DFT results

- α-cristobalite SiO2(101) with 4.9 single silanols per nm², band of the bend of OH bonded to Si (mixed with the Si-O stretch of OH bonded to Si; motion of the slab's own bonds; the higher in wavenumber of 2 such; 4 modes per cell) at the reacting site before the step O-SiMe3* + WF6 → O-WF5* + SiMe3F (earlier: SiMe3(NMe2) binds at O-H and loses NMe2 as HNMe2), 1.6 nm² cell: rev-vdW-DF2 (remark: not checked against measurements) absolute IR intensity A per cell (E-field perpendicular to the surface) 31 km/mol